First-principles data

1. YBO2S [Cmc21]: SevenNet-l3i5 (machine-learned potential) isotropic shear modulus μ (Hill approximation) 19.07 GPa, E_VRH 51.57 GPa, maximum phonon frequency at Γ (simulation cell) 1453 cm^-1, Poisson's ratio (Hill) 0.352, polycrystalline longitudinal sound velocity 5.387 km s⁻¹, isotropic aggregate VS 2.572 km s⁻¹
2. dicopper tin trisulfide (Cu2SnS3) [Cmc21]: MACE-MPA-0 (machine-learned potential) isotropic shear modulus μ (Hill approximation) 23.35 GPa, E_VRH 62.23 GPa, maximum phonon frequency at Γ (simulation cell) 325.9 cm^-1, Poisson's ratio (Hill) 0.333, polycrystalline longitudinal sound velocity 4.478 km s⁻¹, isotropic aggregate VS 2.241 km s⁻¹; vs measured: Cu2SnS3 (phase not stated): longitudinal speed of sound 4.95 km/s (298 K, ultrasonic)
3. TlGa4AlP6 [P3m1]: GFN1-xTB (tight binding) isotropic shear modulus μ (Hill approximation) 32.73 GPa, E_VRH 83.45 GPa, elastic stiffness coefficient c11 109.5 GPa, elastic stiffness coefficient c12 39.71 GPa, elastic stiffness coefficient c13 33.43 GPa, elastic stiffness coefficient c33 124.5 GPa
4. V3PtN [Pm-3m]: SevenNet-0 (machine-learned potential) isotropic shear modulus μ (Hill approximation) 68.11 GPa, E_VRH 186.6 GPa, elastic stiffness coefficient c11 359.4 GPa, elastic stiffness coefficient c12 179.5 GPa, elastic stiffness coefficient c44 56.48 GPa, Poisson's ratio (Hill) 0.370
5. AlGa4P4Sb [R3m]: PET-MAD-S 1.6 (machine-learned potential) isotropic shear modulus μ (Hill approximation) 42.39 GPa, E_VRH 106.2 GPa, elastic stiffness coefficient c11 132.1 GPa, elastic stiffness coefficient c12 43.40 GPa, elastic stiffness coefficient c13 34.78 GPa, elastic stiffness coefficient c33 152.3 GPa
6. SnCd4Se5 [I-4]: PBEsol isotropic shear modulus μ (Hill approximation) 4.14 GPa, E_VRH 12.07 GPa, elastic stiffness coefficient c11 53.00 GPa, elastic stiffness coefficient c12 44.64 GPa, elastic stiffness coefficient c13 43.68 GPa
7. CoNiB2 [Pmn21]: PET-OMat-S (machine-learned potential) isotropic shear modulus μ (Hill approximation) 121.8 GPa, E_VRH 318.7 GPa, Poisson's ratio (Hill) 0.308, polycrystalline longitudinal sound velocity 7.737 km s⁻¹, isotropic aggregate VS 4.076 km s⁻¹, Debye temperature derived from elastic moduli 681.8 K
8. CaLa2Ir [R3m]: PET-OMat-S (machine-learned potential) isotropic shear modulus μ (Hill approximation) 10.33 GPa, E_VRH 27.04 GPa, elastic stiffness coefficient c11 48.68 GPa, elastic stiffness coefficient c12 22.99 GPa, elastic stiffness coefficient c13 15.03 GPa, elastic stiffness coefficient c33 25.18 GPa
9. Ag2HgSnSe4 [I-42m]: PET-MAD-S 1.6 (machine-learned potential) isotropic shear modulus μ (Hill approximation) 10.19 GPa, E_VRH 28.50 GPa, elastic stiffness coefficient c11 53.55 GPa, elastic stiffness coefficient c12 43.16 GPa, elastic stiffness coefficient c13 43.58 GPa, elastic stiffness coefficient c33 53.87 GPa
10. CsAuClF2 [C2/m]: PBEsol isotropic shear modulus μ (Hill approximation) 3.36 GPa, E_VRH 9.08 GPa, Poisson's ratio (Hill) 0.351, polycrystalline longitudinal sound velocity 1.718 km s⁻¹, isotropic aggregate VS 0.824 km s⁻¹, Debye temperature derived from elastic moduli 91.91 K
11. In4GaAs2Sb3 [R3m]: PET-OMat-S (machine-learned potential) isotropic shear modulus μ (Hill approximation) 20.72 GPa, E_VRH 53.20 GPa, elastic stiffness coefficient c11 71.20 GPa, elastic stiffness coefficient c12 26.49 GPa, elastic stiffness coefficient c13 23.50 GPa, elastic stiffness coefficient c33 80.05 GPa
12. HfWCu4 [F-43m]: PET-OMat-S (machine-learned potential) isotropic shear modulus μ (Hill approximation) 66.01 GPa, E_VRH 174.2 GPa, elastic stiffness coefficient c11 248.1 GPa, elastic stiffness coefficient c12 116.8 GPa, elastic stiffness coefficient c44 66.26 GPa, Poisson's ratio (Hill) 0.319
13. LaYPtZn [Amm2]: PET-MAD-S 1.6 (machine-learned potential) isotropic shear modulus μ (Hill approximation) 21.31 GPa, E_VRH 57.61 GPa, Poisson's ratio (Hill) 0.351, polycrystalline longitudinal sound velocity 3.348 km s⁻¹, isotropic aggregate VS 1.602 km s⁻¹, Debye temperature derived from elastic moduli 184.9 K
14. InNiSb [F-43m]: PET-OMAD-S (machine-learned potential) isotropic shear modulus μ (Hill approximation) 28.54 GPa, E_VRH 77.38 GPa, elastic stiffness coefficient c11 146.4 GPa, elastic stiffness coefficient c12 60.83 GPa, elastic stiffness coefficient c44 21.65 GPa, Poisson's ratio (Hill) 0.356
15. Nb4CN3 [P2/m]: MACE-MPA-0 (machine-learned potential) isotropic shear modulus μ (Hill approximation) 157.2 GPa, E_VRH 407.6 GPa, Poisson's ratio (Hill) 0.297, polycrystalline longitudinal sound velocity 8.197 km s⁻¹, isotropic aggregate VS 4.407 km s⁻¹, Debye temperature derived from elastic moduli 660.3 K
16. SrCaNCl [P-3m1]: PET-OMat-S (machine-learned potential) isotropic shear modulus μ (Hill approximation) 34.97 GPa, E_VRH 84.96 GPa, elastic stiffness coefficient c11 104.5 GPa, elastic stiffness coefficient c12 28.71 GPa, elastic stiffness coefficient c13 20.39 GPa, elastic stiffness coefficient c33 99.38 GPa
17. Hf3Ni2Cu [P4/mmm]: SevenNet-l3i5 (machine-learned potential) isotropic shear modulus μ (Hill approximation) 31.47 GPa, E_VRH 88.45 GPa, elastic stiffness coefficient c11 196.6 GPa, elastic stiffness coefficient c12 134.8 GPa, elastic stiffness coefficient c13 138.6 GPa, elastic stiffness coefficient c33 185.5 GPa
18. K2Li3I5 [C2/m]: MACE-MPA-0+D3(BJ) (machine-learned potential) isotropic shear modulus μ (Hill approximation) 7.80 GPa, E_VRH 20.21 GPa, Poisson's ratio (Hill) 0.295, polycrystalline longitudinal sound velocity 2.700 km s⁻¹, isotropic aggregate VS 1.456 km s⁻¹, Debye temperature derived from elastic moduli 150.7 K
19. Ti5Cu [Cmmm]: PET-MAD-S 1.6 (machine-learned potential) isotropic shear modulus μ (Hill approximation) 33.03 GPa, E_VRH 88.98 GPa, Poisson's ratio (Hill) 0.347, polycrystalline longitudinal sound velocity 5.203 km s⁻¹, isotropic aggregate VS 2.519 km s⁻¹, Debye temperature derived from elastic moduli 333.8 K
20. SnBrI3 [P21]: rVV10 isotropic shear modulus μ (Hill approximation) 3.84 GPa, E_VRH 10.09 GPa, Poisson's ratio (Hill) 0.315
21. TaTiZn4 [Pmmm]: SevenNet-l3i5 (machine-learned potential) isotropic shear modulus μ (Hill approximation) 36.26 GPa, E_VRH 100.0 GPa, Poisson's ratio (Hill) 0.379, polycrystalline longitudinal sound velocity 4.615 km s⁻¹, isotropic aggregate VS 2.037 km s⁻¹, Debye temperature derived from elastic moduli 274.4 K
22. Cs2HgPbCl6 [Fm-3m]: PET-MAD-S 1.6 (machine-learned potential) isotropic shear modulus μ (Hill approximation) 9.52 GPa, E_VRH 25.66 GPa, elastic stiffness coefficient c11 43.68 GPa, elastic stiffness coefficient c12 20.24 GPa, elastic stiffness coefficient c44 8.28 GPa, Poisson's ratio (Hill) 0.347
23. Rb2ZnGeTe4 [I-42m]: PET-OMAD-S (machine-learned potential) isotropic shear modulus μ (Hill approximation) 11.25 GPa, E_VRH 28.32 GPa, elastic stiffness coefficient c11 33.28 GPa, elastic stiffness coefficient c12 12.15 GPa, elastic stiffness coefficient c13 9.03 GPa, elastic stiffness coefficient c33 51.26 GPa
24. Zr2S3Se [P3m1]: GFN1-xTB (tight binding) (remark: doubtful: it relaxed to a cell whose proportions differ from the given one's by over 8%) isotropic shear modulus μ (Hill approximation) 18.24 GPa, E_VRH 48.94 GPa, elastic stiffness coefficient c11 110.1 GPa, elastic stiffness coefficient c12 51.29 GPa, elastic stiffness coefficient c13 23.04 GPa
25. InGa4PSb4 [R3m]: PET-OMat-S (machine-learned potential) isotropic shear modulus μ (Hill approximation) 24.91 GPa, E_VRH 63.01 GPa, elastic stiffness coefficient c11 78.87 GPa, elastic stiffness coefficient c12 28.14 GPa, elastic stiffness coefficient c13 23.93 GPa, elastic stiffness coefficient c33 92.55 GPa
26. Cd2Al2Se5 [P-3m1]: SevenNet-l3i5+D3(BJ) (machine-learned potential) isotropic shear modulus μ (Hill approximation) 17.18 GPa, E_VRH 45.05 GPa, elastic stiffness coefficient c11 75.66 GPa, elastic stiffness coefficient c12 38.10 GPa, elastic stiffness coefficient c13 22.50 GPa, elastic stiffness coefficient c33 52.02 GPa
27. BaLaGa2O6 [Fm-3m]: SevenNet-l3i5 (machine-learned potential) isotropic shear modulus μ (Hill approximation) 67.25 GPa, E_VRH 175.9 GPa, elastic stiffness coefficient c11 234.1 GPa, elastic stiffness coefficient c12 111.8 GPa, elastic stiffness coefficient c44 71.65 GPa, Poisson's ratio (Hill) 0.308
28. BaRuIn3 [Pm-3m]: SevenNet-0 (machine-learned potential) isotropic shear modulus μ (Hill approximation) 15.46 GPa, E_VRH 43.11 GPa, elastic stiffness coefficient c11 121.0 GPa, elastic stiffness coefficient c12 41.05 GPa, elastic stiffness coefficient c44 7.15 GPa, Poisson's ratio (Hill) 0.394
29. Nb5Mo3 [Pmm2]: PET-OMat-S (machine-learned potential) isotropic shear modulus μ (Hill approximation) 44.76 GPa, E_VRH 124.9 GPa, Poisson's ratio (Hill) 0.395, polycrystalline longitudinal sound velocity 5.342 km s⁻¹, isotropic aggregate VS 2.224 km s⁻¹, Debye temperature derived from elastic moduli 289.8 K
30. Cd4SSe2Te [Cmmm]: PBEsol isotropic shear modulus μ (Hill approximation) 28.58 GPa, E_VRH 75.32 GPa, Poisson's ratio (Hill) 0.318, polycrystalline longitudinal sound velocity 3.911 km s⁻¹, isotropic aggregate VS 2.021 km s⁻¹, Debye temperature derived from elastic moduli 237.7 K
31. ZrTiCu4In2 [P4/mmm]: PET-OMat-S (machine-learned potential) isotropic shear modulus μ (Hill approximation) 46.90 GPa, E_VRH 123.7 GPa, elastic stiffness coefficient c11 193.5 GPa, elastic stiffness coefficient c12 50.09 GPa, elastic stiffness coefficient c13 97.09 GPa, elastic stiffness coefficient c33 149.1 GPa
32. CuBiHfS4 [Imma]: PET-OMat-S (machine-learned potential) isotropic shear modulus μ (Hill approximation) 30.81 GPa, E_VRH 79.49 GPa, Poisson's ratio (Hill) 0.290, polycrystalline longitudinal sound velocity 4.127 km s⁻¹, isotropic aggregate VS 2.244 km s⁻¹, Debye temperature derived from elastic moduli 264.2 K